{"compound": "monoclinic HHgS", "space_group": "P2_1/c", "method": "r²SCAN+SOC", "valence spin splitting [meV]": 0.00, "valence spin splitting coefficient α [eV Å]": 0.00, "conduction spin splitting [meV]": 0.00, "conduction spin splitting coefficient α [eV Å]": 0.00}
{"compound": "BaIn2Te4", "space_group": "Cccm", "method": "r²SCAN+SOC", "valence spin splitting [meV]": 0.00, "valence spin splitting coefficient α [eV Å]": 0.00, "conduction spin splitting [meV]": 0.00, "conduction spin splitting coefficient α [eV Å]": 0.00}
{"compound": "monoclinic O33Ta12W", "space_group": "C2", "method": "r²SCAN+SOC", "valence spin splitting [meV]": 0.00, "conduction spin splitting [meV]": 0.00}
{"compound": "trigonal AgCl6MgRh", "space_group": "P-31c", "method": "r²SCAN+SOC", "valence spin splitting [meV]": 0.00, "valence spin splitting coefficient α [eV Å]": 0.00, "conduction spin splitting [meV]": 0.00, "conduction spin splitting coefficient α [eV Å]": 0.00}
{"compound": "triclinic Cl4Fr", "space_group": "P1", "method": "r²SCAN+SOC", "valence spin splitting [meV]": 12, "conduction spin splitting [meV]": 1}
{"compound": "orthorhombic NaY(BH4)4 (sodium yttrium borohydride)", "space_group": "Cmcm", "method": "r²SCAN+SOC", "valence spin splitting [meV]": 0.00, "valence spin splitting coefficient α [eV Å]": 0.00, "conduction spin splitting [meV]": 0.00, "conduction spin splitting coefficient α [eV Å]": 0.00}
{"compound": "monoclinic BaC2O4·2H2O", "space_group": "P2_1/c", "method": "r²SCAN+SOC", "valence spin splitting [meV]": 0.00, "valence spin splitting coefficient α [eV Å]": 0.00, "conduction spin splitting [meV]": 0.00, "conduction spin splitting coefficient α [eV Å]": 0.00}
{"compound": "orthorhombic CrN4Zn3", "space_group": "Pmn2_1", "method": "r²SCAN+SOC", "valence spin splitting [meV]": 0.00, "conduction spin splitting [meV]": 0.00}
{"compound": "orthorhombic AlAs2Cs2Na", "space_group": "Ibam", "method": "r²SCAN+SOC", "valence spin splitting [meV]": 0.00, "valence spin splitting coefficient α [eV Å]": 0.00, "conduction spin splitting [meV]": 0.00, "conduction spin splitting coefficient α [eV Å]": 0.00}
{"compound": "Ca3BiO3Cl3", "space_group": "Pnma", "method": "r²SCAN+SOC", "valence spin splitting [meV]": 0.00, "valence spin splitting coefficient α [eV Å]": 0.00, "conduction spin splitting [meV]": 0.00, "conduction spin splitting coefficient α [eV Å]": 0.00}
{"compound": "cubic Bi3O8Re", "space_group": "I2_13", "method": "r²SCAN+SOC", "valence spin splitting [meV]": 0.00, "valence spin splitting coefficient α [eV Å]": 0.07, "conduction spin splitting [meV]": 19}
{"compound": "Rb4Cd3Br10", "space_group": "I4/mmm", "method": "r²SCAN+SOC", "valence spin splitting [meV]": 0.00, "valence spin splitting coefficient α [eV Å]": 0.00, "conduction spin splitting [meV]": 0.00, "conduction spin splitting coefficient α [eV Å]": 0.00}